Calculated properties

Ca$_{3}$Mg$_{7}$Zn$_{2}$ in R-3m, silver-for-zinc substitution, 1 in 8 by HSE06 → DOS within ~0.4 eV of E$_{F}$ 0.488 states/eV per atom